{"formula": "TlSrBr2Cl", "sg": "Cmcm", "xc": "r²SCAN+rVV10 shifted to the HSE06 gap", "long-wavelength limit of the optical refractive index n∞": 1.90, "ε∞": 3.60, "589 nm refractive index": 1.95, "long-wavelength Δn": 0.017, "birefringence Δn at 589 nm": 0.019, "Abbe no.": 26}
{"formula": "KTlPbSe2", "sg": "C2/m", "xc": "r²SCAN+rVV10 shifted to the HSE06 gap", "long-wavelength limit of the optical refractive index n∞": 2.85, "ε∞": 8.12, "589 nm refractive index": 3.59, "long-wavelength Δn": 0.438, "birefringence Δn at 589 nm": 1.362, "photon energy hν at the 1 per micron onset of direct absorption [eV]": 1.52}
{"formula": "MgZnPo2", "sg": "I-42d", "xc": "r²SCAN+rVV10 shifted to the HSE06 gap", "long-wavelength limit of the optical refractive index n∞": 2.84, "ε∞": 8.04, "589 nm refractive index": 3.17, "long-wavelength Δn": 0.012, "birefringence Δn at 589 nm": 0.014, "photon energy hν at the 1 per micron onset of direct absorption [eV]": 1.25}
{"formula": "CrTiF6", "sg": "C2/m", "xc": "r²SCAN+U shifted to the HSE06 gap", "long-wavelength limit of the optical refractive index n∞": 1.61, "ε∞": 2.58, "589 nm refractive index": 1.68, "long-wavelength Δn": 0.066, "birefringence Δn at 589 nm": 0.113, "photon energy hν at the 1 per micron onset of direct absorption [eV]": 2.68}
{"formula": "KNa3Pa4O12", "sg": "Im-3", "xc": "r²SCAN shifted to the HSE06 gap", "long-wavelength limit of the optical refractive index n∞": 1.93, "ε∞": 3.73, "589 nm refractive index": 1.97, "Abbe no.": 36, "photon energy hν at the 1 per micron onset of direct absorption [eV]": 5.58, "calculated E_onset − Eg [eV]": 0.57}
{"formula": "K2HfH6", "sg": "P-62m", "xc": "r²SCAN shifted to the HSE06 gap", "long-wavelength limit of the optical refractive index n∞": 1.88, "ε∞": 3.52, "589 nm refractive index": 1.93, "long-wavelength Δn": 0.081, "birefringence Δn at 589 nm": 0.092, "Abbe no.": 24}
{"formula": "CaMg14TiO16", "sg": "P4/mmm", "xc": "r²SCAN+U shifted to the HSE06 gap", "long-wavelength limit of the optical refractive index n∞": 1.77, "ε∞": 3.13, "589 nm refractive index": 1.79, "long-wavelength Δn": 0.020, "birefringence Δn at 589 nm": 0.029, "photon energy hν at the 1 per micron onset of direct absorption [eV]": 3.34}
{"formula": "TaNbRu2Sb2", "sg": "Pm", "xc": "r²SCAN shifted to the HSE06 gap", "long-wavelength limit of the optical refractive index n∞": 4.14, "ε∞": 17.1, "589 nm refractive index": 5.32, "long-wavelength Δn": 0.002, "birefringence Δn at 589 nm": 0.009, "photon energy hν at the 1 per micron onset of direct absorption [eV]": 2.26}
{"formula": "C9H6N2S", "sg": "P-1", "xc": "r²SCAN+rVV10 shifted to the HSE06 gap", "long-wavelength limit of the optical refractive index n∞": 1.99, "ε∞": 3.97, "589 nm refractive index": 2.25, "long-wavelength Δn": 0.842, "birefringence Δn at 589 nm": 1.342, "photon energy hν at the 1 per micron onset of direct absorption [eV]": 2.62}
{"formula": "CeSe4Br6", "sg": "P-1", "xc": "r²SCAN+rVV10 shifted to the HSE06 gap", "long-wavelength limit of the optical refractive index n∞": 2.67, "ε∞": 7.15, "589 nm refractive index": 2.85, "long-wavelength Δn": 0.644, "birefringence Δn at 589 nm": 1.139, "photon energy hν at the 1 per micron onset of direct absorption [eV]": 1.55}
{"formula": "Rb2PbPdBr6", "sg": "Fm-3m", "xc": "r²SCAN+rVV10 shifted to the HSE06 gap", "long-wavelength limit of the optical refractive index n∞": 2.98, "ε∞": 8.89, "589 nm refractive index": 0.77, "photon energy hν at the 1 per micron onset of direct absorption [eV]": 1.06, "calculated E_onset − Eg [eV]": 0.06, "photon energy hν at the 10 per micron onset of direct absorption [eV]": 1.33}
{"formula": "CrSb(PO4)2", "sg": "P21/m", "xc": "r²SCAN+U shifted to the HSE06 gap", "long-wavelength limit of the optical refractive index n∞": 1.85, "ε∞": 3.42, "589 nm refractive index": 1.89, "long-wavelength Δn": 0.079, "birefringence Δn at 589 nm": 0.086, "Abbe no.": 32}
{"formula": "C24H38Cu4I6N4O4", "sg": "P-1", "xc": "r²SCAN+rVV10 shifted to the HSE06 gap", "long-wavelength limit of the optical refractive index n∞": 1.84, "ε∞": 3.39, "589 nm refractive index": 1.90, "long-wavelength Δn": 0.125, "birefringence Δn at 589 nm": 0.158, "photon energy hν at the 1 per micron onset of direct absorption [eV]": 2.95}
{"formula": "MgScVS4", "sg": "Imma", "xc": "r²SCAN shifted to the HSE06 gap", "long-wavelength limit of the optical refractive index n∞": 2.43, "ε∞": 5.92, "589 nm refractive index": 2.74, "long-wavelength Δn": 0.139, "birefringence Δn at 589 nm": 0.331, "photon energy hν at the 1 per micron onset of direct absorption [eV]": 2.02}
{"formula": "Cs3Rb4KF8", "sg": "R-3m", "xc": "r²SCAN shifted to the HSE06 gap", "long-wavelength limit of the optical refractive index n∞": 1.47, "ε∞": 2.16, "589 nm refractive index": 1.48, "long-wavelength Δn": 0.001, "birefringence Δn at 589 nm": 0.001, "Abbe no.": 83}
{"formula": "Ce2PoO6", "sg": "P-3m1", "xc": "r²SCAN shifted to the HSE06 gap", "long-wavelength limit of the optical refractive index n∞": 2.52, "ε∞": 6.35, "589 nm refractive index": 2.70, "long-wavelength Δn": 0.081, "birefringence Δn at 589 nm": 0.127, "Abbe no.": 9.3}
{"formula": "Ag2Pd(NO2)4", "sg": "P21/c", "xc": "r²SCAN shifted to the HSE06 gap", "long-wavelength limit of the optical refractive index n∞": 2.00, "ε∞": 3.98, "589 nm refractive index": 2.09, "long-wavelength Δn": 0.193, "birefringence Δn at 589 nm": 0.232, "Abbe no.": 14}
{"formula": "KLi3O2", "sg": "P21/c", "xc": "r²SCAN shifted to the HSE06 gap", "long-wavelength limit of the optical refractive index n∞": 1.65, "ε∞": 2.71, "589 nm refractive index": 1.67, "long-wavelength Δn": 0.071, "birefringence Δn at 589 nm": 0.080, "Abbe no.": 36}
{"formula": "C10H8N2O4", "sg": "C2/c", "xc": "r²SCAN+rVV10 shifted to the HSE06 gap", "long-wavelength limit of the optical refractive index n∞": 1.82, "ε∞": 3.30, "589 nm refractive index": 1.88, "long-wavelength Δn": 0.367, "birefringence Δn at 589 nm": 0.453, "Abbe no.": 16}
{"formula": "CsZn4Sb3O12", "sg": "R3", "xc": "r²SCAN shifted to the HSE06 gap", "long-wavelength limit of the optical refractive index n∞": 1.90, "ε∞": 3.62, "589 nm refractive index": 1.94, "long-wavelength Δn": 0.005, "birefringence Δn at 589 nm": 0.005, "Abbe no.": 31}
{"formula": "C17H10ClN3O2", "sg": "P-1", "xc": "r²SCAN+rVV10 shifted to the HSE06 gap", "long-wavelength limit of the optical refractive index n∞": 1.96, "ε∞": 3.83, "589 nm refractive index": 2.08, "long-wavelength Δn": 0.755, "birefringence Δn at 589 nm": 0.952, "Abbe no.": 8.1}
{"formula": "Sr2UP3", "sg": "C2/m", "xc": "r²SCAN+rVV10 shifted to the HSE06 gap", "long-wavelength limit of the optical refractive index n∞": 3.18, "ε∞": 10.1, "589 nm refractive index": 3.95, "long-wavelength Δn": 0.237, "birefringence Δn at 589 nm": 0.341, "photon energy hν at the 1 per micron onset of direct absorption [eV]": 1.62}
{"formula": "monoclinic sodium closo-dodecaborate", "xc": "r²SCAN shifted to the HSE06 gap", "long-wavelength limit of the optical refractive index n∞": 1.74, "ε∞": 3.02, "589 nm refractive index": 1.77, "long-wavelength Δn": 0.015, "birefringence Δn at 589 nm": 0.016, "Abbe no.": 42}
{"formula": "Na3SbS4", "sg": "I-43m", "xc": "r²SCAN shifted to the HSE06 gap", "long-wavelength limit of the optical refractive index n∞": 2.15, "ε∞": 4.63, "589 nm refractive index": 2.26, "Abbe no.": 14, "photon energy hν at the 1 per micron onset of direct absorption [eV]": 3.60, "calculated E_onset − Eg [eV]": 0.49}